First-principles data

tetragonal BiCaSr2N (space group P4/mmm) was studied in r2SCAN+rVV10 shifted to the HSE06 gap, where its long-wavelength limit of the optical refractive index n_∞ equals 3.05, its ε_∞ equals 9.32, its refractive index n (λ = 589 nm) equals 3.54, its Δn (long-wavelength limit) equals 0.194, its birefringence (λ = 589 nm) equals 0.127 and its threshold energy for direct absorption of 1 per micrometer equals 0.69 eV.
orthorhombic TaTiO4 (space group Cmm2) was studied in r2SCAN+U shifted to the HSE06 gap, where its long-wavelength limit of the optical refractive index n_∞ equals 2.32, its ε_∞ equals 5.38, its refractive index n (λ = 589 nm) equals 2.09, its Δn (long-wavelength limit) equals 0.211, its birefringence (λ = 589 nm) equals 0.607 and its threshold energy for direct absorption of 1 per micrometer equals 1.81 eV.